DFT results

With DD-PBE0 on HSE06 geometries, we obtain for Tc on Ti's site in rutile TiO2 in P42/mnm (charge +2, spin 1/2, about C2 symmetry) a spin population summed over all O atoms of 0.17 electrons, a spin population summed over all Tc atoms of 0.77 electrons and a spin population summed over all Ti atoms of 0.07 electrons.
With DD-PBE0 on HSE06 geometries, we obtain for an oxygen–silicon divacancy (VO–VSi) in zirconium silicate in I4_1/amd, No. 141 (charge -1, spin 1/2, about C1 symmetry) (remark: this charge is never the stable one) a spin population summed over all O atoms of 1.00 electrons, a spin population summed over all Si atoms of 0.01 electrons and a spin population summed over all Zr atoms of -0.01 electrons.
With r²SCAN on HSE06 geometries, we obtain for Tc on Zr's site in monoclinic ZrO2 in P21/c (charge -1, spin 1, about C1 symmetry) a spin population summed over all O atoms of 0.30 electrons, a spin population summed over all Tc atoms of 1.68 electrons and a spin population summed over all Zr atoms of 0.02 electrons.
Calculations on an oxygen–yttrium divacancy (VO–VY) in C-type yttrium oxide (charge 0, spin 1/2, on the Y site with 6 O at a mean 2.28 Å, about C1 symmetry) with HSE06 (remark: this charge is never the stable one) yield a spin population summed over all O atoms of 1.02 electrons and a spin population summed over all Y atoms of -0.03 electrons.
With DD-PBE0 on HSE06 geometries, we obtain for Os substituting for Zn (OsZn) in zincite (zinc oxide) (charge +1, spin 3/2, about Cs symmetry) (remark: the ground state is unsure) a spin population summed over all O atoms of 0.69 electrons, a spin population summed over all Os atoms of 2.19 electrons and a spin population summed over all Zn atoms of 0.12 electrons.